## tetragonal Al2 As1 P1 (space group I-42d)
r²SCAN results
remark: doubtful
electron effective mass: 0.32 m_e

## rhombohedral In1 Se2 Y1 (space group R-3m)
AK13 results
remark: doubtful
electron effective mass: 0.90 m_e

## cubic Ag1 Ca1 H6 Rh1 (space group F-43m)
r²SCAN results
electron effective mass: 0.56 m_e

## trigonal As2 F2 O6 Ti1 (space group P-3)
MS1 results
remark: doubtful
electron effective mass: 1.90 m_e

## LiAgO2 (space group C2/c)
AM05 results
remark: doubtful
electron effective mass: 1.12 m_e

## monoclinic Cs4 H4 S1 Se2 Te1 (space group Cm)
LDA results
electron effective mass: 0.35 m_e

## Li2Ga2SeSTe2 (space group P1)
PBEsol results
electron effective mass: 0.24 m_e

## orthorhombic Hg1 Li1 Rb1 Te2 (space group Cmme)
rev-vdW-DF2 results
electron effective mass: 0.26 m_e

## BaAsPN4 (space group Cc)
r²SCAN results
electron effective mass: 0.64 m_e

## tetragonal Be1 Cd1 Te4 Zn2 (space group P-42m)
r2SCAN+SOC results
electron effective mass: 0.16 m_e

## monoclinic Ba1 Ge2 Se8 Sr3 (space group Pm)
LDA results
electron effective mass: 0.28 m_e

## CaSn2Te3 (space group P-3m1)
rev-vdW-DF2 results
electron effective mass: 0.16 m_e

## rhombohedral As1 O3 Y1 (space group R3m)
SCAN+rVV10 results
electron effective mass: 0.88 m_e

## tetragonal Hg1 Mg1 S2 (space group P-4m2)
WC results
electron effective mass: 0.15 m_e

## β-strontium cyanamide
PBEsol results
electron effective mass: 0.58 m_e

## monoclinic As1 Na2 S4 Sc1 (space group P2/m)
LDA results
electron effective mass: 0.28 m_e